DFT results

Formula; Symmetry; Method; Result
SnGeO4; Cmmm; HSE06; E_form -1.64 eV/atom
rhombohedral Mg2 Se1 Te1; R3m; r²SCAN+rVV10; net magnetization 0.00 μB/atom